DFT results

Y2TaNbSn2 (P-4m2), +3% shear strain between [110] and [001]
functional: HSE
density of states within about 0.2 eV of the Fermi level: 0.818 states/eV per atom
energy relative to the unstrained cell: 3.506 meV/atom
shear stress: 1.576 GPa

Ag2Co3 (I4/mmm)
functional: GGA-PBEsol
net moment: 0.99 μB/atom

CoIrNiSi₆ (P3m1)
functional: vdW-DF-cx
remark: doubtful: it includes the strain energy of another functional's geometry
energy of formation: -0.44 eV/atom

Pt₂In (P6₃/mmc), at 5 GPa
functional: r2SCAN+SOC
volume: 16.5 Å³/atom

NiGaGe2O6 (R3)
functional: CHGNet 0.3.0 (machine-learned potential)
shear modulus (Hill average): 47.92 GPa
Young's modulus (Hill average): 129.9 GPa
elastic constant C11: 273.4 GPa
elastic constant C12: 156.7 GPa
elastic constant C13: 96.91 GPa
elastic constant C33: 170.2 GPa

K₂Al₃ (I4/mmm)
functional: PET-OMat-S (machine-learned potential)
remark: without LO-TO splitting
top optical phonon: 425 cm-1

CsSbN₂ (Fd-3m), at 2 GPa
functional: HSE
calculated band gap: 1.67 eV

ZrSn₃S₇Te (P3m1), +1.6% uniaxial strain along [1-100], other dimensions held
functional: vdW-DF2
calculated band gap: 0.00 eV

nickel(II) titanate (R3)
functional: PBEsol+DMFT
largest lasting moment of a d shell in the paramagnet: 1.854 μB
largest instantaneous moment of a d shell: 1.898 μB

WRu₂Zn (P4/mmm)
functional: PET-OMat-S (machine-learned potential)
bulk modulus: 219 GPa

TiNiAl6 (C2)
functional: GGA-PBEsol
density of states within about 0.4 eV of the Fermi level: 0.416 states/eV per atom
energy relative to the C2/m order with 50% unlike pairs: -24.44 meV/atom

SrAu3Pb (P4/nmm), on the lattice of SrAu3Ge
functional: GAM
density of states within about 0.2 eV of the Fermi level: 0.425 states/eV per atom

TiMn2Al (P4/mmm)
functional: TM
remark: doubtful: it includes the strain energy of another functional's geometry
energy of formation: -0.34 eV/atom

LiZrRhSn (F-43m)
functional: GGA-PBEsol
energy of formation: -0.80 eV/atom

B2 nickel titanium
functional: PET-OMat-S (machine-learned potential)
energy of formation: -0.36 eV/atom
experiment: formation enthalpy -67 kJ/mol (B2)

InMgSb (R3m)
functional: SOGGA
volume: 26.5 Å³/atom

Te₂Se (R3m), +2.4% biaxial strain in the (0001) plane, other dimensions held
functional: GW (G0W0 from r2SCAN)
calculated band gap: 0.52 eV

Mn₄Fe₂GeSi (P-4m2), -3.6% biaxial strain in the (001) plane
functional: GGA-PBEsol
remark: doubtful
strain normal to the (001) plane: 4.586 %

germanium diselenide (I-42d)
functional: mBJ
mean electron mass: 0.81 m_e

B20 manganese monosilicide (P2₁3), +1% biaxial strain in the (110) plane
functional: GGA-PBEsol
density: 6.031 g/cm³
mean distance to the nearest neighbour: 2.276 Å
shortest distance from Si to its first shell of neighbours: 2.268 Å
longest distance from Si to its first shell of neighbours: 2.799 Å
strain normal to the (110) plane: -0.547 %
experiment: unstrained MnSi (P213): density 5.9 g/cm³ (given as specific gravity)

Hf₃Sb₄ (I4/mmm)
functional: vdW-DF3-opt1
remark: doubtful: it includes the strain energy of another functional's geometry
energy of formation: -0.43 eV/atom

Sc₂HfO (P6₃/mmc)
functional: MACE-MPA-0 (machine-learned potential)
lowest optical phonon at the zone centre (negative if imaginary): 49.88 cm⁻¹

InSbTe₂ (C2/m)
functional: SCAN0
calculated band gap: 1.24 eV

Si₅C₂Sn₃ (Cm), +1% uniaxial strain along [010]
functional: GGA-PBEsol
volume: 18.6 Å³/atom